First-principles data

crystal, space group, system, theory, remark, electron affinity [eV]
tetragonal ZrMoO4, I41/amd, "(110) facet, 7.0 Å thin film", hybrid DFT (HSE06), -, 2.19
triclinic RbSb2Se4, P-1, "(001) facet, 9.3 Å thin film", hybrid DFT (HSE06), -, 3.16
tetragonal RaBe2P2, I4/mmm, "(100) facet, 7.5 Å thin film", DFT (r2SCAN), -, 3.55
BeCN2, -, "slab cut parallel to the (100) plane, approximately 9 Å thick, indexed in the unit cell of the ordered structure", DFT (LDA), -, 2.58
orthorhombic InAl4P4As, Imm2, "(010) facet, 7.9 Å thin film", HSEsol+SOC, -, 4.15
PdCrO4, I41md, "(100) surface, 9.5 Å film", hybrid DFT (HSE06), doubtful, 6.30
monoclinic GeSiO4, P21/c, "(001) facet, 9.4 Å thin film", SCAN, -, 4.23
rhombohedral In5NP4, R3m, "(11-20) facet, 4.0 Å thin film", DFT (r2SCAN), -, 3.67
hexagonal CaCdPH, P63mc, "(11-20) facet, 6.3 Å thin film", HISS, -, 2.85
CaOCl, -, "neutral Vac(O) in a sheet, supercell size: 24 atoms", DFT-PBEsol, -, 4.26
hexagonal Sr2CoCuP2, P-6m2, "(11-20) facet, 5.9 Å thin film", DFT (r2SCAN), -, 3.20
monoclinic Ba2CaIn2Sb4, C2/m, "(010) facet, 5.1 Å thin film", hybrid DFT (HSE06), doubtful: this k-mesh is coarse for a metal, 3.26
orthorhombic BaCdO2, Pnma, "(001) facet, 17.9 Å thin film", HSE03, -, 3.61
trigonal Y3ScC2Se2, P3m1, "(11-20) facet, 5.5 Å thin film", DFT (LDA), -, 3.67
LaAgPb, P63mc, "(11-20) surface, 4.9 Å film", DFT-PBEsol, -, 3.71
La2LuScO6, P3m1, "(11-20) surface, 3.7 Å film", sX-LDA, -, 1.29
CsKC2, Pnma, "(010) surface, 5.9 Å film", DFT-PBEsol, -, 0.69
tetragonal ZnTa2O6, P42/mnm, "(100) facet, 4.7 Å thin film", vdW-DF3-opt2, -, 4.32
tetragonal LaVO4, I41/a, "(001) facet, 8.9 Å thin film", DFT (LDA), -, 4.14
rhombohedral Ca2NH, R-3m, "(11-20) facet, 7.1 Å thin film", hybrid DFT (HSE06), -, 1.30
monoclinic Cd3O2S, Cc, "(010) facet, 11.3 Å thin film", AM05, -, 5.03
monoclinic NiBi2F8, C2/m, "isolated sheet, layer count 2", BEEF-vdW, not the ground state, 6.43
tetragonal MoGaO4, I41md, "(110) facet, 6.9 Å thin film", HSE03, doubtful: this k-mesh is coarse for a metal, 5.12
cubic AcSCl, F-43m, "(110) facet, 17.2 Å thin film", r2SCAN+rVV10, -, 1.64
tetragonal In5AsSb4, I-4, "(100) facet, 20.3 Å thin film", DFT (r2SCAN), -, 3.75
tetragonal BaIn2Te4, P4/nbm, "(101) facet, 13.6 Å thin film", r2SCAN+D4, -, 4.09
rhombohedral CsTlO2, R-3m, "(11-20) facet, 7.1 Å thin film", revTPSS, -, 2.19
trigonal LaAuAsH, P3m1, "(11-20) facet, 13.0 Å thin film", DFT (r2SCAN), -, 3.85
trigonal CdZn3Se2Te2, P3m1, "(11-20) facet, 6.3 Å thin film", DFT (r2SCAN), -, 3.46
ZnBi2F12, -, "O substituting for F (site 2 of 6) in a sheet, 8.33% O", DFT (r2SCAN), -, 8.38
pyrite-type GeN2, -, "(001) facet, 9.4 Å thin film", hybrid DFT (HSE06), -, 3.14
orthorhombic Ga3NPAs, Imm2, "(100) facet, 3.7 Å thin film", MGGAC, -, 4.07